Calculated properties

## PtSe2 on GaTe
r2SCAN+rVV10 with HSE06 band edges results
conduction band offset of the top layer with respect to the bottom layer: -0.508 eV

## monolayer HfSe2 stacked on monolayer MoSe2
r2SCAN+rVV10 with HSE06 band edges results
conduction band offset of the top layer with respect to the bottom layer: -0.906 eV

## monolayer PtSSe stacked on monolayer WSe2
r2SCAN+rVV10 with HSE06 band edges results
conduction band offset of the top layer with respect to the bottom layer: -0.336 eV

## monolayer ZrSSe stacked on monolayer MoSeS
r2SCAN+rVV10 with HSE06 band edges results
conduction band offset of the top layer with respect to the bottom layer: -0.591 eV

## monolayer GaS stacked on monolayer MoxW1−xSe2 (x = 0.75)
r2SCAN+rVV10 with HSE06 band edges results
conduction band offset of the top layer with respect to the bottom layer: 0.236 eV

## monolayer MgPSe3 stacked on monolayer GaTe
r2SCAN+rVV10 with HSE06 band edges results
conduction band offset of the top layer with respect to the bottom layer: -0.056 eV

## monolayer MoxW1−xTe2 (x = 0.75) stacked on monolayer WSe2
r2SCAN+rVV10 with HSE06 band edges results
conduction band offset of the top layer with respect to the bottom layer: -0.192 eV

## monolayer MoO3 stacked on monolayer GaSe
r2SCAN+rVV10 with HSE06 band edges results
remark: unreliable, as it has next to no gap
conduction band offset of the top layer with respect to the bottom layer: -2.316 eV

## monolayer ZrS2 stacked on monolayer PtSe2
r2SCAN+rVV10 with HSE06 band edges results
conduction band offset of the top layer with respect to the bottom layer: -0.821 eV

## monolayer GaGeTe stacked on monolayer SnSe2
r2SCAN+rVV10 with HSE06 band edges results
remark: unreliable, as it has next to no gap
conduction band offset of the top layer with respect to the bottom layer: 1.181 eV

## monolayer MoTeSe stacked on monolayer MoSeTe
r2SCAN+rVV10 with HSE06 band edges results
conduction band offset of the top layer with respect to the bottom layer: -0.684 eV

## monolayer Sb2Te3 stacked on monolayer BiOI
r2SCAN+rVV10 with HSE06 band edges results
conduction band offset of the top layer with respect to the bottom layer: 0.356 eV